Calculated properties

Task: estimate the r2SCAN meta-GGA result for rhombohedral Y3Pd2Al7 in R-3m.
Answer: states at the Fermi level 0.44 per eV per atom

Q: What does r2SCAN meta-GGA give for YPd12Sn3 in P4/mmm?
A: The electrons per atom (filled shells, Sn 5p) is 2.3 and the band centre from the Fermi level (filled shells, Sn 5p) is -4.34 eV.